Q: What does HSE03 give for the (11-20) surface of ScZrSnC (P-6m2) (6.7 Å film)?
A: The density of states within about 0.2 eV of the Fermi level is 0.493 states/eV per atom.

Q: What does r2SCAN meta-GGA give for Mo<sub>Sn</sub> in chalcopyrite CdSnAs<sub>2</sub> (1/8 substitution)?
A: The substitution energy is 1.46 eV.

Q: What does DFT-LDA give for S<sub>O</sub> in 3R delafossite YCuO<sub>2</sub> (1/26 substitution) (remark: doubtful: it includes the strain energy of another functional's geometry)?
A: The substitution energy is 3.30 eV.

Q: What does DFT-LDA give for the (100) surface of plutonium copper silicide PuCu<sub>2</sub>Si<sub>2</sub> (I4/mmm, tetragonal) (7.9 Å thick) (remark: not the ground state)?
A: The net magnetic moment is 1.07 μB per atom.

Task: estimate the HSEsol result for the (10-10) surface of Hf-Pt-Ni-Al compound Hf<sub>3</sub>Pt<sub>2</sub>NiAl<sub>3</sub> (P-62m, hexagonal) (18.3 Å thick).
Answer: calculated band gap 0.00 eV

Task: estimate the r2SCAN meta-GGA result for vanadium substituting for Cr in Cr-Rh-Ni compound CrRhNi<sub>2</sub> (P4/mmm, tetragonal) (1/8 substitution) (remark: doubtful).
Answer: density of states within about 0.4 eV of the Fermi level 1.025 states/eV per atom, spin polarisation near the Fermi level 70.11 %, net spin moment of the cell 9.615 μB and largest spin moment on one atom 2.792 μB

Task: estimate the HSE06 hybrid DFT result for S<sub>O</sub> (site 3 of 3) in LiLaC<sub>2</sub>O<sub>6</sub> (C2/c, monoclinic) (1/24 substitution).
Answer: calculated widest gap near the Fermi level 5.391 eV and calculated gap between filled and empty levels 5.391 eV

Q: What does BEEF-vdW give for Bi substituting for Hg in MgHgO2 (R-3m) (1 in 13)?
A: The net spin moment of the cell is 0.999 μB and the largest spin moment on one atom is 0.252 μB.